| Formula | Space group | Case | Theory | On-site force constant of Co (in any direction) [eV/Å²] |
|---|---|---|---|---|
| C | Fd-3m | Co on C's site, charge -2, 3 unpaired electrons | DFT-r2SCAN | 39.5 |